First-principles data

tetragonal RhCuAl2 (P4/mmm); HSE06 hybrid DFT; computed E_g: 0.00 eV
triclinic C4H6O2S2 (P-1), pressurized to 1.5 GPa; r2SCAN+D3(BJ); computed E_g: 2.62 eV
orthorhombic Cr2OTeBr2 (Pmmn), pressurized to 1 GPa; HSE12; computed E_g: 0.00 eV
triclinic C12H10Br2CdN2O4 (P-1), cell parameters taken from C12H10Cl2CdN2O4; MS2; computed E_g: 2.45 eV